Computed values

We ran rev-vdW-DF2//r²SCAN+rVV10 on the reaction phenol → OPh* + H* (by O-H scission) on bare Ru(0001) surface (1.01 nm² periodic slab model) (remark: r2SCAN+rVV10 missed its lab check on barriers) and found that its activation energy Ea referenced to the adsorbed state is 0.37 eV and its apparent barrier (transition state vs. separated reactants) is -2.12 eV.
We ran r²SCAN ΔSCF on a Ga atom (neighbours O at 1.87, 1.87, 1.98 and 2.12 Å; H at 1.73 Å; nearest metal Zn at 3.02 Å; 1.63 Å from the defect) at an O vacancy holding two H (charge +2; as one H on metal and a hydroxyl; the missing O was bonded to 3 Ga; nearest metals Ga at 1.6 Å, Ga at 2.0 Å, Ga at 2.3 Å, Zn at 3.1 Å and Ga at 3.2 Å) in amorphous GaZnO_x (Ga/Zn = 2/1) (remark: not checked against measurements; a learned potential made the glass; without the cell's charged background, about 0.2 eV higher per unit of positive charge) and found that its Ga 2p XPS binding energy shift vs. the mean over Ga atoms in the defect-free film is 0.73 eV.
We ran harmonic transition-state theory on optB88-vdW//rev-vdW-DF2 on N2H4* → 2 NH2* on Cp-precovered Mo(110) (1.7 Cp/nm²) (periodic surface cell of 1.75 square nanometres) (remark: the same calculation in rev-vdW-DF2 missed its lab check on clean surfaces' barriers; any barrier to entering the layer is left out) and found that its log₁₀ of the reaction probability per gas-surface collision at 300 °C, without blocking by the layer is 0.0.
We ran PBE0-D3(BJ)//ωB97X-D3(BJ) on gas-phase CClBrI fragmenting into CBrI and atomic chlorine (remark: not checked against measurements) and found that its bond dissociation energy at 0 K is 3.24 eV.
We ran PBEsol ΔSCF on HSE06 geometries on an O atom (bonded to 3 Hf at 1.99 to 2.14 Å; 2.0 Å into the amorphous HfO2 from the interface) in a stack of HfO2 on GaAs(110) (remark: atoms' shifts narrowly missed their lab check; one small model of the interface) and found that its core-level shift (CLS) of O 1s from its mean binding energy at interior sites of the amorphous HfO2 is -0.33 eV, its initial-state contribution to the O 1s core-level shift relative to the mean line inside the amorphous HfO2 is -0.19 eV and its O 1s final-state shift vs. the mean BE inside the a-HfO2 layer is -0.14 eV.
When atomic N adsorbed on amorphous SiO2 with 2.1 OSiMe3 and 2.1 OH per nm² (coverage 0.69 per nm², reacted: CH3N (with CH3 from the surface, on Si)) is calculated with r²SCAN+rVV10 (remark: not checked against measurements; one small patch, and a learned potential made the glass; the surface is metastable, as it has a lower form; other products may be lower), the reactive adsorption energy from the gas (negative if exothermic) is -3.25 eV.
When rs-MgO (16-f.u. supercell, 4 Mg replaced with Sr) (one quasirandom supercell, relaxed to zero stress, Cm, pseudocubic axes chosen so that a ≤ b ≤ c) is calculated with PBEsol (remark: the same calculation in PBEsol on the r2SCAN+rVV10 structure missed its lab check; its symmetry isn't settled), the ε∞ along a is 3.58, the relative permittivity at optical frequencies for E ∥ b is 3.58 and the optical dielectric constant along the c axis is 3.63.
We ran HSE06-D3//r²SCAN+rVV10 on O2 adsorbed on amorphous InGaZnO4 with 6.9 OH per nm² (coverage 0.86 per nm², intact) (remark: not checked against measurements; one small patch, and a learned potential made the glass; the surface is metastable, as it has a lower form) and found that its adsorption energy, negative when adsorption is favourable is -0.11 eV.
When the perovskite polymorph of BaTiO3 (film with -2% biaxial strain in the (111) plane, R3m symmetry, pseudocubic frame with a ≤ b ≤ c, single-domain state at constant strain and 0 K) is calculated with PBEsol (remark: the same calculation in r2SCAN+rVV10 missed its lab check; the cell is polar, so this may be a frozen ferroelectric's response), the out-of-plane dielectric constant between fields of ±1 MV/cm is 58.2, the induced out-of-plane polarisation at a field of 1 MV/cm, in the stiffer sense is 4.27 μC cm⁻² and the out-of-plane energy storage density at 1 MV/cm (stiffer polarity) is 2.07 J/cm³.
We ran HSE06 ΔSCF on r²SCAN geometries on a Zn atom (neighbours O at 1.88, 1.98 and 2.01 Å; H at 1.68 Å; nearest metal Zn at 2.88 Å; 1.68 Å from the defect) at an O vacancy holding two H (charge 0; as two H on metals; the missing O was bonded to 4 In; nearest metals In at 2.3 Å, In at 2.6 Å, In at 2.6 Å, In at 2.8 Å and Zn at 3.0 Å) in amorphous InZnO_x (In/Zn = 1/2) (remark: not checked against measurements; a learned potential made the glass) and found that its Zn 2p XPS binding energy shift vs. the mean over Zn atoms in the defect-free film is -0.01 eV.
We ran HISS on nitrogen vacancy near the Si3N4/Si(111) interface (3.6 Å deep in amorphous Si3N4 measured from interface 2, site bonded to 3 Si atoms, Fermi level at the VBM of Si, N2 molecules as reservoir) (remark: one site in one model; not checked against measurements) and found that its formation energy, charge state +3 is 1.27 eV.
When monoclinic Pd13Ga5 (C2/m) (r²SCAN geometry, b < c < a setting) is calculated with r2SCAN, the resistivity times electron mean free path (same λ for all states, from the directional mean of the conductivity) is 21.8 ×10⁻¹⁶ Ω m².
When breakdown of Ni(CO)3 already adsorbed on Ni/Si-terminated NiSi(111) into Ni(CO)2* and CO* is calculated with harmonic transition-state theory on rev-vdW-DF2 (remark: this method missed its lab check on barriers), the log10 of the forward rate constant in s⁻¹ at 200 °C is 12.5, the log10 of the forward rate constant in s⁻¹ at 300 °C is 12.5, the log10 of the forward rate constant in s⁻¹ at 400 °C is 12.5 and the log10 of the reverse reaction rate per site in s⁻¹ at unit coverages and 300 °C is 9.1.
When the third transition state in the aqueous cleavage of the Si-Cl bond of SiCl2(OH)-Cl by water (helped by HF) (3 further explicit waters, etchant at 1 mol/L, associative path; at this point: Si-Cl breaks and H transfer) is calculated with ωB97M-V/SMD//B3LYP-D4, the Wiberg bond index of the Si–Cl bond to the leaving group is 0.39, the partial charge on the central Si from IAO population analysis is 1.51 e and the IAO-derived partial atomic charge on the Cl being displaced is -0.66 e.
We ran DD-PBE0 on HSE06 geometries on Cl on C's site in 4H-SiC (P63mc) (4H polytype, charge +2, spin 1/2, on the hexagonal site of C, about Cs symmetry, nucleus: Si with 4 C at 1.89 to 1.91 Å and 1 Si at 2.63 Å, 2.63 Å from the atom with the most spin) and found that its site spin magnetisation (Voronoi-cell integration) is 0.050 electrons.
When gaseous Si(NMe2) is calculated with ωB97M-V//PBE0-D3(BJ), the ground-state spin multiplicity, M = 2S + 1 is 2.